Calculated properties

Compound; Space group; Theory; Result
NiBaAs; P6̄m2; r²SCAN+rVV10; "density 6.37 g/cc; decomposition energy (negative if stable) 79 meV atom⁻¹; cohesive energy (E_coh) 4.22 eV atom⁻¹; DOS(E_F) 0.79 per eV per atom"
AgVCl3; P63/mmc; r²SCAN+U+rVV10; computed minimum direct energy gap 0.68 eV
beryllium carbonate (BeCO₃); P2₁3; DFT (r2SCAN); cell volume per atom 15.6 A^3/atom
V₂TiO₅; Cc; r²SCAN+U; computed minimum direct energy gap 1.24 eV
Bi₂CaTe₄; Pnma; r²SCAN+rVV10; "density 6.66 g/cc; decomposition energy (negative if stable) 78 meV atom⁻¹; cohesive energy (E_coh) 3.14 eV atom⁻¹"
TcF4; Fdd2; DFT (r2SCAN); magnetic moment per atom 0.00 μ_B/atom
BeMgC; P6₃/mmc; a fit to the RPA's screening (on r²SCAN's bands); inverse screening radius 1.32 Å⁻¹
IrAu₃I₆; P312; r²SCAN+D4; heat of formation -0.09 eV atom⁻¹
MnNaRb₂F₆; I4/mmm; r²SCAN+U; "shear modulus G 26.6 GPa; modulus of elasticity 67 GPa"
PtBiSb; Pca21; r²SCAN+rVV10; magnetic moment per atom 0.00 μ_B/atom
ZrNCl; R-3m; rev-vdW-DF2; "density 4.48 g/cc; decomposition energy (negative if stable) -178 meV atom⁻¹"
MoWO₆; P2₁; r²SCAN+U; "density 5.77 g/cc; decomposition energy (negative if stable) 9 meV atom⁻¹"
Pt₃Ni₃V₂; R3̄m; DFT (r2SCAN); computed energy gap 0.00 eV
Ba₃PCl₃; Pm3̄m; hybrid DFT (HSE06); computed minimum direct energy gap 1.64 eV
IrPt₂O₄; P4₂/mmc; DFT (r2SCAN); "maximum on-site magnetic moment 0.52 Bohr magnetons; J_s 0.17 T; absolute value of the spin polarization at E_F 23 %; ferromagnetic stabilization energy relative to the lowest competing magnetic order 13 meV per magnetic atom"
Nb₂Hf₄O₁₃; P1; r²SCAN+rVV10; "density 8.94 g/cc; decomposition energy (negative if stable) 128 meV atom⁻¹; cohesive energy (E_coh) 7.46 eV atom⁻¹"